DFT results

Compound & Symmetry & System & Functional & Remark & Result \\
\hline
tetragonal ordered In$_{0.5}$Al$_{0.5}$P & P$\bar{4}$m2 & vanadium incorporated on the Al sublattice & r2SCAN with HSE06 band edges & this method missed its lab check & maximum stable charge state 1 e; minimum stable charge state -1 e \\
MgZnSe2 & P-4m2 & Re on Zn's site, an ordered alloy & r2SCAN+rVV10 with HSE06 band edges & a further charge may be stable; a charge may not be stable & maximum stable charge state 3 e \\
zinc-blende CdTe & F-43m & P on Cd's site & r2SCAN+rVV10 with HSE06 band edges & a further charge may be stable & maximum stable charge state 1 e; minimum stable charge state 0.00 e \\
zircon (ZrSiO$_4$) & - & point defect Ir$_{\mathrm{Si}}$ & hybrid DFT (HSE06) & - & maximum stable charge state 3 e; minimum stable charge state -5 e \\
cubic ordered In$_{0.25}$Al$_{0.75}$As & P$\bar{4}$3m & point defect W$_{\mathrm{i}}$, alloy with ordered site occupancies & DD-RSH-CAM & a lower state may be missing; a charge may not be stable; this method missed its lab check & maximum stable charge state 3 e \\
tetragonal ordered Ga$_{0.5}$Al$_{0.5}$Sb & P$\bar{4}$m2 & point defect Ni$_{\mathrm{Al}}$, alloy with ordered site occupancies & hybrid DFT (HSE06) & this method missed its lab check & maximum stable charge state 0.00 e \\
wurtzite CdS & - & point defect Pt$_{\mathrm{i}}$ & r2SCAN+rVV10 with HSE06 band edges & a lower state may be missing; a further charge may be stable & maximum stable charge state 2 e; minimum stable charge state 0.00 e \\
cubic ordered In$_{0.25}$Al$_{0.75}$P & P$\bar{4}$3m & point defect Sb$_{\mathrm{In}}$, alloy with ordered site occupancies & DD-RSH-CAM & - & maximum stable charge state 2 e; minimum stable charge state -1 e \\
cubic ordered ZnSe$_{0.25}$S$_{0.75}$ & P$\bar{4}$3m & point defect Ag$_{\mathrm{i}}$, alloy with ordered site occupancies & r2SCAN with HSE06 band edges & a lower state may be missing; a further charge may be stable & maximum stable charge state 1 e; minimum stable charge state -1 e \\
α-As$_2$Te$_3$ & C2/m & point defect Nb$_{\mathrm{As}}$, Wyckoff letter i, multiplicity 4, bonded to 6 Te, mean bond length 2.87 Å & DD-RSH-CAM & a charge may not be stable; a further charge may be stable; this method missed its lab check & maximum stable charge state 2 e; minimum stable charge state -2 e \\
Mg3CdTe4 & P-43m & As on Mg's site, an ordered alloy & DD-RSH-CAM & a further charge may be stable & maximum stable charge state 1 e \\
zinc-blende ZnS & - & point defect Ru$_{\mathrm{Zn}}$ & hybrid DFT (HSE06) & - & maximum stable charge state 2 e; minimum stable charge state -1 e \\
galena (PbS) & - & point defect Ta$_{\mathrm{Pb}}$ & r2SCAN+rVV10 with HSE06 band edges & a further charge may be stable; this method missed its lab check & maximum stable charge state 3 e; minimum stable charge state 0.00 e \\
MgZn7Se8 & F-43m & Ge on Zn's site, an ordered alloy, on the 4b site with 4 Se neighbours at a mean 2.47 Å & hybrid DFT (HSE06) & a further charge may be stable & maximum stable charge state 2 e; minimum stable charge state 0.00 e \\
zinc-blende GaSb & - & point defect Pb$_{\mathrm{Ga}}$ & r2SCAN+rVV10 with HSE06 band edges & this method missed its lab check & maximum stable charge state 1 e; minimum stable charge state 0.00 e \\
2H-MoS2 & P63/mmc & interstitial Cr & DD-RSH-CAM & a lower state may be missing; a further charge may be stable; this method missed its lab check & maximum stable charge state 2 e; minimum stable charge state 0.00 e \\
Ga3AlP4 & P-43m & Ti on Ga's site, an ordered alloy & DD-RSH-CAM & this method missed its lab check & maximum stable charge state 1 e; minimum stable charge state -1 e \\
monoclinic As$_2$Se$_3$ & C2/m & point defect Co$_{\mathrm{i}}$ & DD-RSH-CAM & a lower state may be missing; a further charge may be stable; this method missed its lab check & maximum stable charge state 2 e; minimum stable charge state 0.00 e \\
luzonite Ga$_{0.75}$Al$_{0.25}$As & P$\bar{4}$3m & point defect C$_{\mathrm{As}}$, alloy with ordered site occupancies & hybrid DFT (HSE06) & not checked against measurements & maximum stable charge state 0.00 e; minimum stable charge state -1 e \\
tetragonal barium titanium oxide & #99 & K substituting for Ti & r2SCAN with HSE06 band edges & the perfect host is probably unstable at 0 K; a charge may not be stable; a further charge may be stable & maximum stable charge state 1 e; minimum stable charge state -3 e \\
rhombohedral Bi$_2$Te$_3$ & R$\bar{3}$m & point defect O$_{\mathrm{Te}}$, Wyckoff 6c, local environment 3 × Bi and 2 × Te, avg. neighbor distance 3.36 Å & hybrid DFT (HSE06) & a charge may not be stable; this method missed its lab check & maximum stable charge state 2 e; minimum stable charge state 0.00 e \\
Zn2SnO4 & P4122 & P on Sn's site & hybrid DFT (HSE06) & this method missed its lab check & maximum stable charge state 1 e; minimum stable charge state 0.00 e \\
Al4Sb3As & P-43m & Sr on Al's site, an ordered alloy & DD-RSH-CAM & this method missed its lab check & maximum stable charge state 0.00 e; minimum stable charge state -1 e \\
orthorhombic ordered Mg$_{0.5}$Zn$_{0.5}$O & Pmc2$_1$ & point defect La$_{\mathrm{Mg}}$, alloy with ordered site occupancies & hybrid DFT (HSE06) & a further charge may be stable; this method missed its lab check & maximum stable charge state 1 e; minimum stable charge state 0.00 e \\
macedonite (PbTiO$_3$) & - & point defect Cd$_{\mathrm{Ti}}$ & r2SCAN with HSE06 band edges & a further charge may be stable & maximum stable charge state 0.00 e; minimum stable charge state -2 e \\
cubic ordered Ga$_{0.25}$Al$_{0.75}$P & P$\bar{4}$3m & point defect Cu$_{\mathrm{i}}$, alloy with ordered site occupancies & r2SCAN with HSE06 band edges & a lower state may be missing & maximum stable charge state 1 e; minimum stable charge state 0.00 e \\
zinc-blende InSb & - & point defect K$_{\mathrm{i}}$ & DD-RSH-CAM & a lower state may be missing; this method missed its lab check & maximum stable charge state 1 e; minimum stable charge state 0.00 e \\
Ga7AlAs8 & F-43m & Si on Ga's site, an ordered alloy, on the 4a site with 4 As neighbours at a mean 2.46 Å & hybrid DFT (HSE06) & this method missed its lab check & maximum stable charge state 1 e; minimum stable charge state 0.00 e \\
zeta-Nb$_2$O$_5$ & - & point defect Co$_{\mathrm{i}}$ & DD-RSH-CAM & a lower state may be missing; a further charge may be stable; this method missed its lab check & maximum stable charge state 7 e; minimum stable charge state 0.00 e \\
c-BAs & - & point defect Au$_{\mathrm{i}}$ & DD-RSH-CAM & a lower state may be missing; this method missed its lab check & maximum stable charge state 1 e; minimum stable charge state -1 e \\
HfZrO4 & P-1 & Ag on Hf's site, an ordered alloy & r2SCAN with HSE06 band edges & a further charge may be stable & maximum stable charge state 1 e; minimum stable charge state -3 e \\